Crystal & Space group & System & Theory & Result \\
\hline
tetragonal NbTa8 & I4/mmm & - & MACE-MPA-0 (machine-learned potential) & GH 31.80 GPa; isotropic Young's modulus in the Voigt–Reuss–Hill (VRH) scheme 90.49 GPa; C11 239.0 GPa; C12 175.5 GPa; C13 174.6 GPa; C33 236.4 GPa \\
orthorhombic GaRhY & Pnma & substitutional In impurity at the Ga site, 1 in 8 & PET-OMAD-S (machine-learned potential) & ΔE_sub 0.55 eV \\